Computed values

non-crystalline Hf$_{0.1818}$Si$_{0.1818}$N$_{0.1818}$O$_{0.4545}$, Ru on the Hf site (Ru$_{\mathrm{Hf}}$), site-averaged by HSE06 (remark: this method failed its lab check in oxides; a learned potential made the glass; only 1 of 6 sites gave a value) → defect U_eff, charge state +1 0.84 eV
non-crystalline La$_{0.1818}$Si$_{0.1818}$O$_{0.6364}$, Ag interstitial (Ag$_{\mathrm{i}}$), site-averaged by HSE06 (remark: this method failed its lab check; a learned potential made the glass) → defect U_eff, charge state +1 3.60 eV, defect U_eff, charge state 0 -0.45 eV
non-crystalline Hf$_{0.1667}$Si$_{0.1667}$O$_{0.6667}$, Cr on the Hf site (Cr$_{\mathrm{Hf}}$), site-averaged by HSE06 (remark: this method failed its lab check; a learned potential made the glass; only 2 of 6 sites gave a value) → defect U_eff, charge state +1 0.78 eV
non-crystalline Al$_{0.5}$N$_{0.5}$, Co on the Al site (Co$_{\mathrm{Al}}$), site-averaged by HSE06 (remark: this method failed its lab check in oxides; a learned potential made the glass) → defect U_eff, charge state -1 2.44 eV